Calculated properties

crystal; theory; highest phonon at Γ with LO-TO splitting [cm⁻¹]; LO phonon at Γ [cm⁻¹]; experimental value
zinc-blende CuI; GGA-PBE; 138; 138; zone-centre LO phonon 151 cm⁻¹ (zincblende, 40 K)